Calculated properties

Calculations on Be₂GeO₄ (space group I4̄2d, no. 122) with HSE yield a calculated least direct gap of 6.05 eV, a calculated band gap with spin-orbit coupling of 6.02 eV, a density of 4.25 g/cm³ and an energy above competing phases of 74 meV/atom. As measured, Be2GeO4 (R-3) has a density of 3.868 g/cm³.
Calculations on KGaSb4 (space group Pnma) with HSE yield a calculated least direct gap of 0.83 eV, a density of 4.93 g/cm³ and an energy above competing phases of -39 meV/atom.
Calculations on CaIn₂Se₂ (calcium indium selenide) (space group R3̄m, no. 166) with r²SCAN+rVV10 yield a calculated least direct gap of 0.80 eV.
With HSE, we obtain for ZnBeGe2N4 (space group I-4) a calculated least direct gap of 3.83 eV.
Calculations on ZnMo₃Te₄ (zinc molybdenum telluride) (space group P1̄, no. 2) with r²SCANh yield a calculated least direct gap of 1.44 eV and a density of 7.21 g/cm³.
With HSEsol, we obtain for ordered LiTa₀.₅Nb₀.₅RhIn (space group P4̄m2, no. 115) a calculated least direct gap of 1.31 eV, a density of 9.92 g/cm³ and an energy above competing phases of 11 meV/atom.
With r²SCAN0, we obtain for K2Hf3O6(O2) (space group P21/m) a calculated least direct gap of 5.00 eV, a density of 5.59 g/cm³ and an energy above competing phases of 63 meV/atom.
With HSE, we obtain for Sn2O(PO4)2 (space group Pnma) a calculated least direct gap of 4.46 eV and a calculated band gap with spin-orbit coupling of 4.46 eV.